Calculated properties

compound; space group; theory; result
orthorhombic Sn₂CoSc₃; Pnma; r2SCAN meta-GGA; "mean Bader atomic volume of scandium 13.0 Å^3; mean Bader atomic volume of cobalt 19.6 Å^3; mean Bader atomic volume of tin 34.1 Å^3"
tetragonal Pt₅Pd₄Mg₄; I4/m; r2SCAN meta-GGA; "mean Bader atomic volume of magnesium 5.2 Å^3; mean Bader atomic volume of palladium 18.2 Å^3; mean Bader atomic volume of platinum 21.1 Å^3"
C10H10ClCrNO3; P-1; r2SCAN+rVV10; "mean Bader atomic volume of nitrogen 13.8 Å^3; mean Bader atomic volume of hydrogen 5.8 Å^3; mean Bader atomic volume of chromium 7.8 Å^3; mean Bader atomic volume of carbon 10.5 Å^3; mean Bader atomic volume of oxygen 18.6 Å^3; mean Bader atomic volume of chlorine 32.3 Å^3"
Mg2Rh4Zn3; C2/m; r2SCAN meta-GGA; "mean Bader atomic volume of magnesium 5.1 Å^3; mean Bader atomic volume of rhodium 19.8 Å^3; mean Bader atomic volume of zinc 12.6 Å^3"
triclinic Mn₂TiV₃P₆O₂₄; P1; r2SCAN+U; "mean Bader atomic volume of manganese 11.6 Å^3; mean Bader atomic volume of titanium 6.7 Å^3; mean Bader atomic volume of vanadium 7.5 Å^3; mean Bader atomic volume of phosphorus 2.8 Å^3; mean Bader atomic volume of oxygen 15.3 Å^3"
Ba2Ag6ZnSn; R-3m; r2SCAN meta-GGA; "mean Bader atomic volume of barium 31.1 Å^3; mean Bader atomic volume of silver 25.1 Å^3; mean Bader atomic volume of zinc 16.1 Å^3; mean Bader atomic volume of tin 31.0 Å^3"
hexagonal PuCeH₂Cl₄; P6̄m2; r2SCAN+rVV10; "mean Bader atomic volume of cerium 18.5 Å^3; mean Bader atomic volume of plutonium 19.1 Å^3; mean Bader atomic volume of hydrogen 7.4 Å^3; mean Bader atomic volume of chlorine 29.6 Å^3"
monoclinic Sr₂MnCO₃F₅; P2₁/c; r2SCAN+U; "mean Bader atomic volume of strontium 16.7 Å^3; mean Bader atomic volume of manganese 7.6 Å^3; mean Bader atomic volume of carbon 3.2 Å^3; mean Bader atomic volume of oxygen 15.0 Å^3; mean Bader atomic volume of fluorine 14.4 Å^3"
monoclinic MgAg₂F₈; P2₁/c; r2SCAN meta-GGA; "mean Bader atomic volume of silver 14.1 Å^3; mean Bader atomic volume of magnesium 4.6 Å^3; mean Bader atomic volume of fluorine 14.2 Å^3"
trigonal NpCrYO₆; P3̄1c; r2SCAN+U; "mean Bader atomic volume of yttrium 12.9 Å^3; mean Bader atomic volume of chromium 7.7 Å^3; mean Bader atomic volume of neptunium 14.0 Å^3; mean Bader atomic volume of oxygen 13.8 Å^3"
monoclinic CdO₂Cl₂; C2/m; r2SCAN+rVV10; "mean Bader atomic volume of cadmium 15.7 Å^3; mean Bader atomic volume of chlorine 28.9 Å^3; mean Bader atomic volume of oxygen 16.5 Å^3"
orthorhombic FeRbF₃; Cmmm; r2SCAN+U; "mean Bader atomic volume of rubidium 22.2 Å^3; mean Bader atomic volume of iron 9.4 Å^3; mean Bader atomic volume of fluorine 13.7 Å^3"